{"compound": "CaYB2Se6", "space_group": "R-3", "method": "SevenNet-0 (machine-learned potential)", "remark": "without LO-TO splitting", "highest phonon wavenumber at q = 0 (without LO–TO splitting) [cm⁻¹]": 685}